First-principles data

vdW-DF3-opt2 predicts that trigonal ZnBeS2 [P3m1] has a potential well depth ΔE of the polar state of 265.0 meV per atom and a polarisation switching energy barrier Eb of 265.0 meV per atom. r2SCAN+rVV10, an upper bound gives hexagonal Be4OF6 [P63mc] a potential well depth ΔE of the polar state of 242.9 meV per atom and a polarisation switching energy barrier Eb of 242.9 meV per atom.